Compound, System, Theory, Remark, Result
bare bixbyite In2O3(111), "F atom (bonded to Mo; one of 4 alike) of intact adsorbed MoF6, coverage 0.56 per nm²", r2SCAN ΔSCF on r2SCAN+rVV10 geometries, "not checked against measurements; partly dissociated, with a bond stretched by over 18%; at best metastable, as a reacted form is lower; a bond of the surface opens", "F 1s binding energy shift relative to F bonded to Mo in gas-phase MoF6 -3.64 eV; F 1s binding-energy shift excluding final-state relaxation, relative to F bound to Mo in gaseous MoF6 -2.29 eV; screening contribution to the F 1s binding energy shift with respect to F bound to Mo in gaseous MoF6 -1.35 eV"
pristine GaN(10-10), "F atom (in F3S; bonded to S; F-S 1.56 Å; one of 2 alike) of reacted SF6 (split into F3S (on N), F (on N) and 2 × F (on Ga)), coverage 1.01 per nm²", r2SCAN ΔSCF on r2SCAN+rVV10 geometries, "not checked against measurements; other products may be lower; less sure, as electrons probably drifted into a level that the hole pulls down", F 1s binding energy shift relative to F bonded to S in gas-phase SF6 -2.69 eV; screening contribution to the F 1s binding energy shift with respect to F bound to S in gaseous SF6 -2.42 eV
a-InGaZnO4 (6.9 OH/nm²), "F atom (in a molecule with no bond to the surface; bonded to Cl; accepting an H bond from O; one of 2 alike) of intact adsorbed ClF3, coverage 0.86 per nm²", r2SCAN ΔSCF on r2SCAN+rVV10 geometries, "not checked against measurements; one small patch, and a learned potential made the glass; the surface is metastable, as it has a lower form; at best metastable, as a reacted form is lower; less sure, as electrons probably drifted into a level that the hole pulls down; a charge-transfer final state, so the main line may lie higher", ΔBE F 1s vs. gaseous ClF3 reference averaged over 2 F atoms bonded to Cl -3.05 eV; ΔEFS(F 1s) relative to the mean over 2 F atoms bonded to Cl in gaseous ClF3 -2.18 eV
bare AlN(10-10), "F atom (in C4F3; bonded to C; F-C 1.30 Å) of reacted hexafluorobutadiene (split into 3 × F (on Al) and C4F3 (on Al and N)), coverage 1.08 per nm²", r2SCAN ΔSCF on r2SCAN+rVV10 geometries, not checked against measurements; other products may be lower, "F 1s core-level shift vs. gas-phase C4F6 (F bonded to C, F–C bond length 1.31 Å) -2.82 eV; initial-state part of the F 1s shift (relative to F bonded to C in gaseous C4F6, F-C 1.31 Å) -1.19 eV; final-state (screening) part of the F 1s shift (relative to F bonded to C in gaseous C4F6, F-C 1.31 Å) -1.63 eV"
bare β-Si3N4(0001), "F atom (bonded to Si of the surface; one of 2 alike) of reacted F2 (split into 2 × F (on Si)), coverage 0.67 per nm²", PBEsol ΔSCF on r2SCAN+rVV10 geometries, "not checked against measurements; the surface is metastable, as it has a lower form; other products may be lower", F 1s binding energy shift relative to F bonded to F in gas-phase F2 -5.90 eV
"F/Si(100)-(2×1) (1 ML, one F per dimer atom)", "F atom (in F4S, which has no bond to the surface; bonded to S; F-S 1.75 Å; one of 2 alike) of reacted SF6 (split into F4S (with no bond to the surface) and 2 × F (on Si)), coverage 0.85 per nm²", HSE06 ΔSCF on r2SCAN+rVV10 geometries, not checked against measurements; other products may be lower, F 1s binding energy shift relative to F bonded to S in gas-phase SF6 -3.86 eV
clean Ta(110), "F atom (bonded to 3 Ta of the surface) of reacted SiF4 (split into F3Si (on Ta) and F (on Ta)), coverage 0.81 per nm²", r2SCAN ΔSCF on r2SCAN+rVV10 geometries, not checked against measurements; other products may be lower, "BE(F 1s) + Φ(adsorbate-free surface) − BE(F 1s, F bonded to Si in SiF4 gas) -4.29 eV; F 1s BE shift, initial-state part (adsorbate-free surface WF added, reference: F bonded to Si in gas-phase SiF4) 0.34 eV; F 1s BE shift due to final-state effects, referenced to F bound to Si in SiF4 vapor (WF of the adsorbate-free surface added to the BE) -4.63 eV"
amorphous HfO2 with 6.7 OH per nm², "F atom (bonded to S; F-S 1.57 Å; one of 2 alike) of intact adsorbed SF4, coverage 0.84 per nm²", PBEsol ΔSCF on r2SCAN+rVV10 geometries, "not checked against measurements; one small patch, and a learned potential made the glass; less sure, as electrons probably drifted into a level that the hole pulls down", "F 1s core-level shift vs. gas-phase SF4 (F bonded to S, F–S bond length 1.56 Å) -2.22 eV"
fluorinated bixbyite Y2O3(111) surface (3.1 bridging F/nm²), "F atom (in C5HF6O2; bonded to C, and to Y of the surface) of reacted hexafluoroacetylacetone (enol) (split into C5HF6O2 (on Y) and H (on O)), coverage 0.52 per nm²", PBEsol ΔSCF on r2SCAN+rVV10 geometries, not checked against measurements; other products may be lower, "core-level F 1s binding-energy shift (relative to F bonded to C in gaseous Hhfac, F-C 1.35 Å) -1.17 eV"
hydroxyl-covered monoclinic ZrO2(-111) with a bridging OH density of 4.5 × 10¹⁴ cm⁻², "F atom (bonded to H, and to Zr of the surface; donating an H bond to O) of intact adsorbed HF, coverage 0.75 per nm²", PBEsol ΔSCF on r2SCAN+rVV10 geometries, "not checked against measurements; at best metastable, as a reacted form is lower", F 1s binding energy shift relative to F bonded to H in gas-phase HF -4.10 eV
surface-hydroxylated (0001) α-Al2O3 (areal density of bridging OH = 15.3 nm⁻²), "F atom (bonded to Br; accepting 2 H bonds from O; one of 3 alike) of intact adsorbed BrF3, coverage 0.73 per nm²", r2SCAN ΔSCF on r2SCAN+rVV10 geometries, "not checked against measurements; less sure, as electrons probably drifted into a level that the hole pulls down", ΔBE F 1s vs. gaseous BrF3 reference averaged over 3 F atoms bonded to Br -3.40 eV; ΔEFS(F 1s) relative to the mean over 3 F atoms bonded to Br in gaseous BrF3 -1.53 eV
bare C54-TiSi2(001), "F atom (bonded to Ti of the surface; one of 3 alike) of reacted SF4 (split into S (on Si and Ti), 3 × F (on Ti) and F (on Si and Ti)), coverage 0.64 per nm²", r2SCAN ΔSCF on r2SCAN+rVV10 geometries, "not checked against measurements; the thin slab distorts; the surface is metastable, as it has a lower form; other products may be lower", "ΔEB(F 1s) + Φ(adsorbate-free surface), relative to the average over 4 F bonded to S in gaseous SF4 -6.48 eV; initial-state part of the F 1s shift (relative to F bonded to S in gaseous SF4, a mean over 4 such atoms, after adding the adsorbate-free surface's work function) -3.08 eV; final-state (screening) part of the F 1s shift (relative to F bonded to S in gaseous SF4, a mean over 4 such atoms, after adding the adsorbate-free surface's work function) -3.40 eV"
bare (0001)-oriented slab of hexagonal La2O3, "F atom (bonded to 3 La of the surface; F-surface La 2.51 to 2.62 Å; one of 2 alike) of reacted hexafluorobutadiene (split into 3 × F (on La) and C4F3 (on La and O)), coverage 0.83 per nm²", r2SCAN ΔSCF on r2SCAN+rVV10 geometries, "not checked against measurements; other products may be lower; a little less sure, as it converged slowly", "core-level F 1s binding-energy shift (relative to F bonded to C in gaseous C4F6, a weighted mean over 6 such atoms) -6.11 eV; final-state (screening) part of the F 1s shift (relative to F bonded to C in gaseous C4F6, a weighted mean over 6 such atoms) -2.08 eV"
pristine GaAs(110), "F atom (bonded to Ga of the surface) of reacted F2 (split into F (on As) and F (on Ga)), coverage 0.74 per nm²", HSE06 ΔSCF on r2SCAN+rVV10 geometries, not checked against measurements; other products may be lower, F 1s binding energy shift relative to F bonded to F in gas-phase F2 -8.69 eV
Ru(0001) surface with a 1/4 ML p(2×2) oxygen adlayer in hcp hollow sites, "F atom (bonded to S; one of 2 alike) of intact adsorbed SF4, coverage 0.99 per nm²", r2SCAN ΔSCF on r2SCAN+rVV10 geometries, "not checked against measurements; at best metastable, as a reacted form is lower; a bond of the surface opens", "ΔEB(F 1s) + Φ(adsorbate-free surface), relative to gaseous SF4 F bonded to S at 1.56 Å -5.05 eV; initial-state part of the F 1s shift (relative to F bonded to S in gaseous SF4, F-S 1.56 Å, after adding the adsorbate-free surface's work function) -1.60 eV; final-state (screening) part of the F 1s shift (relative to F bonded to S in gaseous SF4, F-S 1.56 Å, after adding the adsorbate-free surface's work function) -3.45 eV"
bare anatase-phase TiO2 (101) substrate, "F atom (bonded to C, and to Ti of the surface) of intact adsorbed octafluorocyclobutane, coverage 0.86 per nm²", PBEsol ΔSCF on r2SCAN+rVV10 geometries, not checked against measurements, F 1s binding energy shift relative to F bonded to C in gas-phase C4F8 -0.80 eV